| Compound | Theory | Remark | Result |
|---|---|---|---|
| GdAlO₃(001)/GdTaO₄(001) junction | r2SCAN+rVV10 | - | work of separation 2.05 J/m²; shortest distance across 1.88 Å; interface dipole -0.831 eV |
| F-43m ZnTe(110) on Fm-3m HfO2(110) | r2SCAN+rVV10 | - | work of separation 0.795 J/m²; shortest distance across 1.85 Å; interface dipole 1.45 eV |
| Im-3m Mo(100) on P42/mnm CrO2(100) | r2SCAN+rVV10 | - | work of separation 3.75 J/m²; shortest distance across 1.88 Å; contact potential -2.39 eV |
| Fm-3m Na2Se(111) on P63/mmc MoTe2(0001) | r2SCAN+rVV10 | - | work of separation 0.259 J/m²; shortest distance across 3.18 Å; interface dipole -0.615 eV |
| La₂GeI₂(0001)/CdTe(111)A junction, coincidence cell 2 | r2SCAN+rVV10 | - | work of separation 0.244 J/m²; shortest distance across 3.46 Å; interface dipole -0.376 eV |
| V₃Si(100)/CaO(100) junction | r2SCAN+rVV10 | this method failed a lab check: work of separation | work of separation 1.68 J/m² |
| RbCaF₃(100)/LaBr₃(11-20) junction | r2SCAN+rVV10 | - | work of separation 0.183 J/m²; shortest distance across 3.12 Å; interface dipole 0.180 eV |
| cubic ZnS(110)/rhombohedral LaAlO₃(10-14) junction | r2SCAN+rVV10 | - | work of separation 1.37 J/m²; shortest distance across 1.99 Å; interface dipole 1.26 eV |